According to mTASK, ZrSnO4 (space group Cmmm) has a calculated energy gap of 3.8 eV.
At the hybrid DFT (HSE06) level, intermetallic Cu2Au2Ag (space group C2/c) shows a calculated energy gap of 0.0 eV.
According to hybrid DFT (HSE06), Ag1 Br1 I3 Na3 (space group Pm-3m) has a calculated energy gap of 2.1 eV.
At the revTPSS level, KBrF2 (space group R-3m) shows a calculated energy gap of 3.1 eV.
According to DFT-PBEsol, B3 C1 W6 (space group Amm2) has a calculated energy gap of 0.0 eV.
At the HSE06+D3(BJ) level, bismuth tin selenide (Bi2SnSe5) (space group P1) shows a calculated energy gap of 1.5 eV.
According to evGW0@PBEsol, Al5As4Sb (space group R3m) has a calculated energy gap of 1.3 eV.
According to B3PW91, ordered Cs1.5Rb0.5NaP (space group P3m1) has a calculated energy gap of 1.4 eV.